thallium antimony telluride (TlSbTe2) (R-3m, No. 166) by r2SCAN+rVV10 -> total magnetic moment per atom 0.0 μB/atom
sodium copper telluride NaCuTe (I4mm, No. 107) by r2SCAN+rVV10 -> total magnetic moment per atom 0.0 μB/atom
Mn2Cu5Zn intermetallic (P4/mmm, No. 123) by DFT-r2SCAN -> total magnetic moment per atom 1.0 μB/atom
thallium manganese chloride (TlMnCl3) (R-3c, No. 167) by r2SCAN+U -> total magnetic moment per atom 0.0 μB/atom
ErHg intermetallic (Pm-3m, No. 221) by DFT-PBE (remark: 4f moments left out) -> total magnetic moment per atom 0.0 μB/atom
Mn2Sr3Sb2Te2 (R-3m, No. 166) by DFT-r2SCAN -> total magnetic moment per atom 0.0 μB/atom
cesium chromium titanium chloride Cs2CrTiCl6 (P21/c, No. 14) by r2SCAN+U (remark: the magnetic order is undecided) -> total magnetic moment per atom 0.2 μB/atom
barium cadmium arsenide BaCdAs (Cmc21, No. 36) by DFT-r2SCAN -> total magnetic moment per atom 0.0 μB/atom
MoCrP (Pnma) by DFT-r2SCAN -> total magnetic moment per atom 0.0 μB/atom
AgCrPS5 (C2/m) by r2SCAN+rVV10 -> total magnetic moment per atom 0.2 μB/atom
ZnGe5As2 (P-4m2, No. 115) by r2SCAN+rVV10 -> total magnetic moment per atom 0.0 μB/atom
Li2NiMnTi2O8 (C2/m) by r2SCAN+U -> total magnetic moment per atom 0.0 μB/atom